First-principles data

[PBEsol] AlSb, under biaxial strain of +2.4% in the (110) plane: E(ε) − E(0) = 11.07 meV per atom, average in-plane stress (tensile positive) = 2.495 GPa
[LDA] orthorhombic La₄Se₃O₄ [Amm2], under biaxial strain of -2.4% in the (010) plane (remark: doubtful): E(ε) − E(0) = 12.44 meV per atom
[PBEsol] tetragonal Bi₂O₂Se [I4/mmm], [100], [001] shear strain component = +1.2%: E(ε) − E(0) = 0.159 meV per atom, shear stress component = 0.235 GPa
[PET-OMAD-S (machine-learned potential)] monoclinic Cd₃Zn₃S₂Te₄ [Cm], under biaxial strain of +1% in the (001) plane: E(ε) − E(0) = 1.570 meV per atom, average in-plane stress (tensile positive) = 0.872 GPa
[SevenNet-0 (machine-learned potential)] rock-salt BaO [Fm-3m], +0.8% uniaxial strain along [001]: E(ε) − E(0) = 0.350 meV per atom, tension-positive uniaxial stress = 0.628 GPa
[HSE06] rhombohedral GaAlO₂ [R-3m], under uniaxial strain of -1.2% in the [1-100] direction: E(ε) − E(0) = 1.598 meV per atom, tension-positive uniaxial stress = -4.182 GPa
[r2SCAN] CsRbH4N2 [Pm], -3% biaxial strain in the (001) plane: E(ε) − E(0) = 2.575 meV per atom, average in-plane stress (tensile positive) = -0.860 GPa
[OFR2] YPdP [P63/mmc], +3% biaxial strain in the (0001) plane, other dimensions held: E(ε) − E(0) = 31.68 meV per atom, average in-plane stress (tensile positive) = 8.820 GPa
[HSE06] Hf2Ge [I4/mcm], +3% uniaxial strain along [100]: E(ε) − E(0) = 10.94 meV per atom, tension-positive uniaxial stress = 6.261 GPa
[r2SCAN] trigonal Ga₃P₂As [P3m1], under biaxial strain of +1.5% in the (0001) plane: E(ε) − E(0) = 5.305 meV per atom, average in-plane stress (tensile positive) = 2.768 GPa
[PBEsol] tetragonal TiGeO₄ [I-4m2], under biaxial strain of -2.4% in the (110) plane: E(ε) − E(0) = 10.28 meV per atom, average in-plane stress (tensile positive) = -6.297 GPa
[PBEsol] Mg2Zn2SSe3 [P3m1], +1% uniaxial strain along [11-20]: E(ε) − E(0) = 0.406 meV per atom, tension-positive uniaxial stress = 0.555 GPa
[optB88-vdW] cubic MgO₂, under biaxial strain of -0.5% in the (001) plane: E(ε) − E(0) = 0.414 meV per atom, average in-plane stress (tensile positive) = -1.368 GPa
[rMS-RPBEl] InAl2N3 [P-3m1], +1% uniaxial strain along [1-100]: E(ε) − E(0) = 0.976 meV per atom, tension-positive uniaxial stress = 3.454 GPa
[MACE-MPA-0 (machine-learned potential)] delafossite PdCoO₂ [R-3m], under uniaxial strain of +0.75% in the [1-100] direction: E(ε) − E(0) = 0.246 meV per atom, tension-positive uniaxial stress = 0.951 GPa
[PET-MAD-S 1.6+D3(BJ) (machine-learned potential)] monoclinic MgZnPb₂Br₈ [C2/m], [010] axis strained by -4.5%, remaining dimensions unchanged: E(ε) − E(0) = 10.09 meV per atom, tension-positive uniaxial stress = -2.468 GPa